[HSE06] SrMgNiGa [R3m], neutral Ga-on-Ni antisite, 32-atom cell, from the pure elements (remark: doubtful: it includes the strain energy of another functional's geometry): ΔEf = -0.3 eV
[SevenNet-0 (machine-learned potential)] Ti4GeC2Bi [P-6m2, No. 187], neutral antisite titanium on the bismuth sublattice, pure-element reservoirs, 32-atom supercell: ΔEf = 0.0 eV
[BLYP] WFe4Zn [F-43m, No. 216], neutral antisite iron on the zinc sublattice, pure-element reservoirs, 24-atom supercell (remark: doubtful: it includes the strain energy of another functional's geometry): ΔEf = -0.2 eV
[HSE06] Ti2RuB2 [P4/mbm], neutral Ru-on-Ti antisite, 30-atom cell, from the pure elements (remark: doubtful: it includes the strain energy of another functional's geometry): ΔEf = 2.6 eV
[WC] Ta2VO6 [P-31m, No. 162], neutral vacancy on the oxygen sublattice, pure-element reservoirs, 27-atom supercell (remark: doubtful: it includes the strain energy of another functional's geometry): ΔEf = 6.1 eV
[LDA] Ca2TiO4 [Fddd], neutral Ca interstitial, 28-atom cell, from the pure elements (remark: doubtful: it includes the strain energy of another functional's geometry): ΔEf = 2.4 eV
[GGA-PBEsol] Ca3Pt6B2Si [C2/m, No. 12], neutral vacancy on the calcium sublattice (16-fold site), pure-element reservoirs, 36-atom supercell: ΔEf = 2.3 eV
[GGA-PBEsol] TiMo [Pmmn, No. 59], neutral vacancy on the titanium sublattice (next to 8 Mo and 6 Ti), in the titanium-rich limit, using a cell of 32 atoms: ΔEf = 4.0 eV
[GGA-PBEsol] Si13C [Imm2, No. 44], neutral vacancy on the silicon sublattice (site 3 of 7), in the carbon-rich limit, using a cell of 28 atoms (remark: doubtful): ΔEf = 3.7 eV
[PET-MAD-S 1.6 (machine-learned potential)] Sc2PtPd [Fm-3m, No. 225], neutral antisite palladium on the platinum sublattice, pure-element reservoirs, 32-atom supercell: ΔEf = 0.9 eV
[OFR2] MoFe4 [I4/m, No. 87], neutral antisite iron on the molybdenum sublattice, in the molybdenum-rich limit, using a cell of 25 atoms (remark: doubtful: it includes the strain energy of another functional's geometry): ΔEf = -0.3 eV
[SCAN+rVV10] Hf4NiGe [I422, No. 97], neutral antisite hafnium on the nickel sublattice, pure-element reservoirs, 24-atom supercell (remark: doubtful: it includes the strain energy of another functional's geometry): ΔEf = 1.5 eV
[HSE06] Mg3TiRh4 [R-3m], neutral Mg vacancy (next to 6 Mg and 8 Rh), 32-atom cell, from the pure elements (remark: doubtful: it includes the strain energy of another functional's geometry): ΔEf = 3.8 eV
[r²SCAN] Ti2NbCo3 [Imma, No. 74], neutral antisite titanium on the niobium sublattice, pure-element reservoirs, 24-atom supercell: ΔEf = -0.3 eV
[optB88-vdW] Ti2NbAl9 [Immm, No. 71], neutral nitrogen at an interstitial site, pure-element reservoirs, 36-atom supercell (remark: doubtful: it includes the strain energy of another functional's geometry): ΔEf = -0.9 eV
[GAM] Sc2Cu2Bi [P4/mbm, No. 127], neutral vacancy on the copper sublattice, pure-element reservoirs, 30-atom supercell (remark: doubtful: it includes the strain energy of another functional's geometry): ΔEf = 0.7 eV
[MS-B86bl] Sc5InAl2 [I4/mcm, No. 140], neutral antisite indium on the scandium sublattice (12-fold site), pure-element reservoirs, 32-atom supercell (remark: doubtful: it includes the strain energy of another functional's geometry): ΔEf = 0.3 eV
[HSE06] NbNiSn [P63/mmc], neutral Sn-on-Nb antisite, 36-atom cell, from the pure elements (remark: doubtful: it includes the strain energy of another functional's geometry): ΔEf = 0.9 eV
[LAK] Sc3InAl2N6 [P2/m, No. 10], neutral antisite aluminum on the scandium sublattice (site 1 of 2), pure-element reservoirs, 24-atom supercell (remark: doubtful: it includes the strain energy of another functional's geometry): ΔEf = 1.4 eV
[r²SCAN] Ca6InO8 [Fm-3m], neutral O vacancy (6-fold site), 30-atom cell, from the pure elements: ΔEf = 2.9 eV
[r2SCAN+D3(BJ)] LaCu2Zn2 [I4/mmm], neutral Cu interstitial, 25-atom cell, from the pure elements: ΔEf = 0.8 eV
[GGA-PBEsol] Mg5Sc3 [Cmmm, No. 65], neutral vacancy on the scandium sublattice (14-fold site), in the magnesium-rich limit, using a cell of 32 atoms: ΔEf = 1.1 eV
[HSE06] Sr2IrRh4Sb3 [P-4m2], neutral Rh vacancy (site 1 of 3), 30-atom cell, from the pure elements (remark: doubtful: it includes the strain energy of another functional's geometry): ΔEf = 1.6 eV
[SOGGA] Sn2Si5C2Ge5 [P1, No. 1], neutral antisite germanium on the silicon sublattice (site 3 of 5), pure-element reservoirs, 28-atom supercell (remark: doubtful: it includes the strain energy of another functional's geometry): ΔEf = 0.3 eV